First-principles data

gaseous W(NtBu)2 (name: bis(tert-butylimido)tungsten) was studied in ωB97M-V//ωB97X-D3(BJ) (remark: spin-contaminated), where its W 6s share of the orbital emptied by vertical ionization equals 48 %, its W 5d share of the orbital emptied by vertical ionization equals 45 % and its root-mean-square radius of the orbital emptied by vertical ionization equals 1.6 Å.